Calculated properties

r2SCAN + SOC run on scandium cobalt silicide Sc2Co2Si (Immm, no. 71) finished: magnetocrystalline anisotropy constant = 0.28 MJ/m³, magnetic anisotropy energy (MAE) = 0.067 meV per magnetic atom
r2SCAN + SOC run on Mn-Au-In compound MnAu6In (C2/m, no. 12) finished: magnetocrystalline anisotropy constant = 0.067 MJ/m³, magnetic anisotropy energy (MAE) = 0.059 meV per magnetic atom
r2SCAN + SOC run on MnPd5Au2 (I4/mmm) finished: magnetocrystalline anisotropy constant = 0.14 MJ/m³, magnetic anisotropy energy (MAE) = 0.11 meV per magnetic atom
r2SCAN + SOC run on rubidium lithium chromium sulfide Rb2LiCrS4 (Fddd, no. 70) finished: magnetocrystalline anisotropy constant = 0.013 MJ/m³, magnetic anisotropy energy (MAE) = 0.018 meV per magnetic atom
r2SCAN + SOC run on Sc-Co-In compound Sc4Co3In (P4/mmm, no. 123) finished: magnetocrystalline anisotropy constant = -0.054 MJ/m³, magnetic anisotropy energy (MAE) = -0.016 meV per magnetic atom
r2SCAN + SOC run on Zr-Co-Ni compound ZrCoNi2 (P4/mmm, no. 123) finished: magnetocrystalline anisotropy constant = 0.16 MJ/m³, magnetic anisotropy energy (MAE) = 0.050 meV per magnetic atom
r2SCAN + SOC run on Mn-Pd-Cu compound MnPdCu4 (C2/m, no. 12) finished: magnetocrystalline anisotropy constant = 0.062 MJ/m³, magnetic anisotropy energy (MAE) = 0.030 meV per magnetic atom, magnetocrystalline anisotropy field μ₀H_A = 0.23 T, magnetic hardness parameter √(K/(μ₀M_s²)) = 0.40
r2SCAN + SOC run on Fe-Ni compound FeNi5 (Amm2, no. 38) finished: magnetocrystalline anisotropy constant = 0.22 MJ/m³, magnetic anisotropy energy (MAE) = 0.015 meV per magnetic atom, magnetocrystalline anisotropy field μ₀H_A = 0.47 T, magnetic hardness parameter √(K/(μ₀M_s²)) = 0.45, theoretical limit of the magnetic energy product (BH)_max = 259 kJ/m³
r2SCAN + SOC run on CrRh5P (P4/mmm) finished: magnetocrystalline anisotropy constant = 0.10 MJ/m³, magnetic anisotropy energy (MAE) = 0.061 meV per magnetic atom
r2SCAN + SOC run on V-Fe-Ni compound VFeNi2 (P4/mmm, no. 123) finished: magnetocrystalline anisotropy constant = -0.33 MJ/m³, magnetic anisotropy energy (MAE) = -0.047 meV per magnetic atom
r2SCAN + SOC run on Sr3V(BO3)3 (R-3, no. 148) finished: magnetocrystalline anisotropy constant = -0.11 MJ/m³, magnetic anisotropy energy (MAE) = -0.13 meV per magnetic atom
r2SCAN + SOC run on manganese cobalt ruthenium germanide MnCoRuGe (F-43m, no. 216) finished: magnetocrystalline anisotropy constant = -0.55 MJ/m³, magnetic anisotropy energy (MAE) = -0.088 meV per magnetic atom
r2SCAN + SOC run on C32H30Mn2N2O10 (P-1, no. 2) finished: magnetocrystalline anisotropy constant = 0.012 MJ/m³, magnetic anisotropy energy (MAE) = 0.026 meV per magnetic atom
r2SCAN + SOC run on Mn-Pt-In compound MnPt6In (P4/mmm, no. 123) finished: magnetocrystalline anisotropy constant = 0.57 MJ/m³, magnetic anisotropy energy (MAE) = 0.44 meV per magnetic atom, magnetocrystalline anisotropy field μ₀H_A = 3.2 T, magnetic hardness parameter √(K/(μ₀M_s²)) = 1.89, theoretical limit of the magnetic energy product (BH)_max = 39 kJ/m³
r2SCAN + SOC run on Ti2CoIr2AuAl2 (P-4m2, no. 115) finished: magnetocrystalline anisotropy constant = 0.81 MJ/m³, magnetic anisotropy energy (MAE) = 0.59 meV per magnetic atom
r2SCAN + SOC run on Ba-Ni-Rh compound BaNiRh2 (R-3m, no. 166) finished: magnetocrystalline anisotropy constant = -0.69 MJ/m³, magnetic anisotropy energy (MAE) = -0.13 meV per magnetic atom